{"formula": "rhombohedral In4BiSb3S8", "sg": "R-3m, no. 166", "xc": "DFT (PBEsol)", "formation energy [eV/atom]": -0.4}
{"formula": "TiCoAl2", "case": "film with its surfaces parallel to the (11-20) planes, roughly 8 angstroms thick, using the ordered phase's crystallographic axes, outermost aluminum atoms replaced by germanium", "xc": "r2SCAN meta-GGA", "remark": "doubtful", "calculated band gap [eV]": 0.0}
{"formula": "monoclinic ZnCd5S2SeTe3", "sg": "Cm, no. 8", "xc": "r2SCAN meta-GGA", "electron effective mass [m_e]": 0.11}
{"formula": "trigonal Ba3HfTi2O9", "sg": "P-3m1, no. 164", "case": "neutral vacancy on the Ti sublattice, 30-atom supercell, referenced to the pure elements", "xc": "DFT (PBEsol)", "formation energy [eV]": 15.6}
{"formula": "hexagonal EuCdSn", "sg": "P6_3mc, no. 186", "case": "Mg at the Sn position, 1/12 substitution", "xc": "r2SCAN meta-GGA", "spin polarisation near the Fermi level [%]": 93.19, "net spin moment of the cell [μB]": 84.41, "largest spin moment on one atom [μB]": 6.951}
{"formula": "rhombohedral W5Mo2", "sg": "R-3m, no. 166", "case": "neutral W antisite on the Mo site, in the tungsten-rich limit, using a cell of 28 atoms", "xc": "PET-OMat-S (machine-learned potential)", "formation energy [eV]": 0.0}
{"formula": "AgZnVO4", "sg": "I-4", "case": "(100) surface, 12.6 Å film", "xc": "r2SCAN meta-GGA", "ionization potential [eV]": 7.1}
{"formula": "tetragonal CaPt2AlSi", "sg": "P4/nmm, no. 129", "case": "(100) facet, 16.5 Å thin film", "xc": "HSE06 hybrid DFT", "density of states within about 0.2 eV of the Fermi level [states/eV per atom]": 0.408}